compound  symmetry  method  bulk elastic modulus [GPa]
hexagonal W₂TaN₃  P6̄m2  SevenNet-l3i5 (machine-learned potential)  360